| formula | symmetry | system | method | result |
|---|---|---|---|---|
| F2 O6 P2 Si1 | No. 147 | - | SevenNet-0+D3(BJ) (machine-learned potential) | volume per atom 12.1 Å3/atom |
| Ag12Al5Ga | P-62m | - | MACE-MPA-0 (machine-learned potential) | volume per atom 16.9 Å3/atom |
| Pb2Sn2S3Te | Pmm2 | - | PET-OMat-S (machine-learned potential) | lowest zone-center optical phonon frequency (negative if imaginary) -107.2 cm⁻¹ |
| Rh2Co3 | I4/mmm | at 4 GPa | PBEsol | cell parameter a 2.585 angstrom; lattice constant c 17.28 angstrom; density 11.00 g/cm^3; average nearest-neighbour interatomic distance 2.469 angstrom; shortest center-to-vertex distance in the Rh coordination polyhedron 2.553 angstrom; maximum first-shell Rh–neighbour separation r_max 2.656 angstrom |
| Sr4Ag3Ga | Pmm2 | - | r²SCAN | volume per atom 31.5 Å3/atom |
| Ru4 Sc3 V1 | No. 166 | biaxial ε_∥ = -0.75%, (0001) plane | r²SCAN | density of states within about 0.2 eV of the Fermi energy 0.518 states/eV per atom; strain energy 1.475 meV per atom; direction-averaged in-plane stress σ_ip (positive for tension) -2.049 GPa |
| Hf3 Pd1 Sb2 Zr3 | No. 189 | biaxial ε_∥ = +4.5%, (0001) plane | PET-OMAD-S (machine-learned potential) | strain energy 44.71 meV per atom; direction-averaged in-plane stress σ_ip (positive for tension) 7.454 GPa |
| Co1 F6 Sc1 | No. 148 | same cell size and shape as TlCoF6 | r²SCAN | net spin moment 0.50 μB per atom |